dissociation of adsorbed CH<sub>2</sub>CHCHC into adsorbed CHCHCHC and an adsorbed H atom on Al-terminated γ-TiAl(110); rev-vdW-DF2 (remark: not checked against measurements); surface reaction energy ΔE, each adsorbate in its own cell -0.75 eV
CH3Br adsorbed on Mo(111); optB88-vdW//rev-vdW-DF2 (remark: the same calculation in rev-vdW-DF2 missed its lab check); adsorbate binding energy (negative = attractive) -0.74 eV; E<sub>form</sub> (ref. CH<sub>4</sub>(g), HBr(g), H<sub>2</sub>(g)) -0.01 eV
gas-phase dissociative ionization e⁻ + ZnMe2(NHMe2) → ZnMe(NHMe2)⁺ + CH3 + 2 e⁻; r²SCAN-D4//ωB97X-D3(BJ) (remark: not checked against measurements); 0 K thermochemical limit for the reaction 7.77 eV
SiCl(OH)<sub>2</sub>⁻(g) → SiCl(OH)(g) + OH⁻(g); ωB97M-V//ωB97X-D3(BJ) (remark: not checked against measurements); dissociation energy at 0 K 3.71 eV
CaRhIn<sub>4</sub> (space group Pmma), r2SCAN structure, axes b < c < a; HSE06 + Boltzmann transport with a constant mean free path (remark: the same calculation in r2SCAN missed its lab check); weak-field ordinary Hall coefficient at 295 K with the magnetic field along the a axis 7.03 ×10⁻¹⁰ m³/C; weak-field ordinary Hall coefficient at 295 K with the magnetic field along the b axis 3.57 ×10⁻¹⁰ m³/C; low-field ordinary Hall coeff. (295 K, B ∥ c, n-type negative) 9.75 ×10⁻¹⁰ m³/C; directionally averaged low-field Hall coefficient R<sub>0</sub> at T = 295 K 6.78 ×10⁻¹⁰ m³/C
interstitial O<sub>2</sub> in a-InGaZnO<sub>4</sub> (cooling rate 270 K/ps), at a site beside a void where it rests at charge 0 as a triplet O2 molecule, with O bonded to In at 2.57 Å, and O bonded to no metal; DD-PBE0 (remark: a learned potential made the glass; not checked against measurements, and a related check on crystals missed; one site in one model); effective electron correlation energy (U) 0.52 eV
two-atom system of uncharged Li and I in free space, lowest electronic state found, relative to the separate atoms; scalar-relativistic LDA (remark: not checked against measurements); interatomic potential at 1.4 Å 6.701 eV; interatomic potential at 1.5 Å 3.346 eV; interatomic potential at 1.6 Å 0.897 eV; interatomic potential at 1.8 Å -2.094 eV; interatomic potential at 2 Å -3.502 eV
an isolated pair of neutral Zr atoms, lowest electronic state found, spin-unrestricted; scalar-relativistic r²SCAN; mean-square total spin ⟨S²⟩ at a distance of 0.3 Å 1.00; mean-square total spin ⟨S²⟩ at a distance of 0.4 Å 2.00; mean-square total spin ⟨S²⟩ at a distance of 0.45 Å 0.00; mean-square total spin ⟨S²⟩ at a distance of 0.5 Å 0.00; mean-square total spin ⟨S²⟩ at a distance of 0.6 Å 0.00; mean-square total spin ⟨S²⟩ at a distance of 0.7 Å 0.00
*CH<sub>3</sub>CO → *CH<sub>2</sub>CO + *H over Ni(111); r²SCAN+rVV10//rev-vdW-DF2 (remark: not checked against measurements); surface reaction energy ΔE, each adsorbate in its own cell 0.08 eV
gas-phase dissociative electron attachment e⁻ + Sn(allyl)Cl3 → Sn(allyl)Cl2 + Cl⁻; r²SCAN-D4//ωB97X-D3(BJ) (remark: not checked against measurements); 0 K thermochemical limit for the reaction -0.15 eV
diamond cubic silicon, O<sub>Si</sub>, neutral, O relaxed off the site, like an interstitial beside a vacancy, 1e20 defects/cm³; r²SCAN + T-matrix and Boltzmann transport (remark: this method missed its lab check); mean phonon-defect scattering rate at 1 THz (force-constant perturbation only) 0.90 ns⁻¹; mean phonon-defect scattering rate at 1.5 THz (force-constant perturbation only) 9.8 ns⁻¹; mean phonon-defect scattering rate at 2 THz (force-constant perturbation only) 190 ns⁻¹; mean phonon-defect scattering rate at 3 THz (force-constant perturbation only) 99 ns⁻¹; mean phonon-defect scattering rate at 4 THz (force-constant perturbation only) 130 ns⁻¹; mean phonon-defect scattering rate at 6 THz (force-constant perturbation only) 150 ns⁻¹
gaseous AcOEt, name: ethyl acetate; binary-encounter-Bethe (BEB) theory on Hartree-Fock orbitals with an ωB97M-V threshold (remark: not checked against measurements); total electron ionization cross section at 12 eV 0.136 Å²; total electron ionization cross section at 15 eV 0.675 Å²; total electron ionization cross section at 20 eV 2.89 Å²; total electron ionization cross section at 30 eV 6.89 Å²; total electron ionization cross section at 50 eV 10.7 Å²; total electron ionization cross section at 70 eV 11.9 Å²
O vacancy near the interface in HfO<sub>2</sub>/SiO<sub>2</sub>/Si(001), 2.6 Å into the amorphous SiO2 from interface 1, the upper (001) face of Si against SiO2, total charge 0, reaction: among the atoms of Si-Si + HF, a step that breaks F-H and forms Hf-O, O-Hf, Si-H and Si-F; HISS (remark: one path at one site in one model; not checked against measurements); energy of the final state with respect to the neutral site plus free HF -3.60 eV
a-SiO<sub>2</sub> surface with OH coverage of 4.1 nm⁻², etch step (*O)2SiF2 + CF4(g) → (*O)SiF3 + *OCF3 (CF4 breaking the Si-O back bond; once the site has reacted with 1 HF), at the Si that starts bonded to F at 1.57, F at 1.58, O at 1.60 and O at 1.61 Å, whose 1.61 Å bond breaks, 1.45 nm² cell; HSE06-D3(BJ)//r²SCAN+rVV10 with a CCSD(T) cluster correction (remark: r2SCAN+rVV10 missed its lab check on barriers; one patch of a glass that a learned potential made; one site of one small amorphous model; the surface is metastable, as it has a lower form); reaction barrier measured from the adsorbed initial state 3.24 eV; saddle-point energy relative to the separated-reactant asymptote 3.03 eV; activation energy of the reverse reaction 3.36 eV; largest energy rise from any state to a later one on the reaction profile (overall barrier) 3.24 eV
Ir_Nb substitutional defect in amorphous NbN, mean over sites; PBEsol on r²SCAN geometries (remark: not checked against measurements; a learned potential made the glass; some hops end in hardly any well; some hops don't start from their lowest state; sites were chosen for an easy hop of the host's atom); ΔE‡ for the hop into a neighboring Nb vacancy 1.09 eV
amorphous In-Ga-Zn oxide (In:Ga:Zn = 1:1:4), O vacancy holding one H (charge +1); r²SCAN (remark: not checked against measurements; a learned potential made the glass; without the cell's charged background, about 0.2 eV higher per unit of positive charge; with the core hole its sign may differ; some sites include a lasting rearrangement of the glass); initial-state O 1s binding energy shift (averaged over O atoms within 4 Å of the defect, relative to the same atoms in the defect-free structure, mean of 12 sites) 0.13 eV; lowest of 12 per-site averages of the initial-state O 1s XPS binding energy shift for oxygen within 4 Å of the defect, with respect to the same atoms in its absence 0.03 eV; maximum over 12 defect sites of the mean initial-state O 1s core-level binding-energy shift of O atoms within 4 Å of the defect, relative to the same atoms without the defect 0.24 eV
an isolated pair of neutral Sc and Mn atoms, lowest electronic state found, spin-unrestricted; scalar-relativistic r²SCAN; mean-square total spin ⟨S²⟩ at a distance of 0.5 Å 2.01; mean-square total spin ⟨S²⟩ at a distance of 0.6 Å 0.00; mean-square total spin ⟨S²⟩ at a distance of 0.7 Å 0.00; mean-square total spin ⟨S²⟩ at a distance of 0.8 Å 0.00; mean-square total spin ⟨S²⟩ at a distance of 0.9 Å 0.00; mean-square total spin ⟨S²⟩ at a distance of 1 Å 0.00
magnesium oxide (space group Fm-3m), Sr<sub>Mg</sub>, neutral; HSE06; isotropic on-site force constant of Sr 20.3 eV/Å²
gas-phase oxidative addition Ru(PhEt) + H2O → RuH(PhEt)(OH), PhEt: ethylbenzene; ωB97X-D3(BJ); r(O-H) for the reacting bond of reactant 2 0.96 angstrom; Mayer bond order in reactant 2 of the O–H bond involved in the reaction 1.00; q<sub>Hirshfeld</sub>(O) in reactant 2 -0.33 e
Ruddlesden-Popper phase Ba<sub>3</sub>Zr<sub>2</sub>O<sub>7</sub>, stress-free, space group I4/mmm, the ideal Ruddlesden-Popper cell's axes a ≤ b; PBEsol on r²SCAN+rVV10 geometries (remark: this method missed its lab check; functionals give different space groups); ε<sub>∞</sub>,aa 4.66; optical dielectric constant along the b axis 4.66; ε<sub>∞</sub> (E ∥ c) 4.73
MoOCl2 adsorbed on Si-terminated Mo3Si(110); detailed balance with unit sticking on optB88-vdW//rev-vdW-DF2 (remark: the same calculation in rev-vdW-DF2 missed its lab check on binding energies; some starts fell apart, so it may be short-lived); log10 of the desorption rate constant in s⁻¹ at 200 °C -20.6; log10 of the desorption rate constant in s⁻¹ at 300 °C -13.7; log10 of the desorption rate constant in s⁻¹ at 400 °C -8.9
Ge(111), with one Br on each top Ge atom, etch step (*Ge)2GeBr2 + HBr(g) → (*Ge)GeBr3 + *GeH (HBr breaking the Ge-Ge back bond; once the site has reacted with 1 Br2), 1.25 nm² cell; r²SCAN+rVV10 (remark: this method missed its lab check on barriers; a barrierless path may exist; a higher saddle may lie on the way; an adsorbed atom starts beneath the surface; includes the strain of a crowded layer; other bonds change too; the saddle covers only a later part of the step; the saddle covers only part of the step); E<sub>a</sub>,rev 0.71 eV
reaction 17 CuAl2(s) + Cu(acac)2(g) → 4/3 Al2O3(s) + 10/3 Al4C3(s) + 18 CuAl(s) + 7 H2(g), acac: acetylacetonate; r²SCAN+rVV10//rev-vdW-DF2 (remark: this method missed its lab check, putting depositions too far uphill); reaction energy (electronic) -19.80 eV; reaction free energy at 200 °C with each gas at 1 bar -23.02 eV; reaction free energy at 300 °C with each gas at 1 bar -23.34 eV; reaction free energy at 400 °C with each gas at 1 bar -23.66 eV
wurtzite-structure ZnO with 41.7% of its cation sites occupied by Ca, stress-free, one quasi-random Zn28Ca20O48 cell; r²SCAN+rVV10 (remark: not checked against measurements); piezoelectric coupling coefficient k<sub>t</sub>^2 33.9 %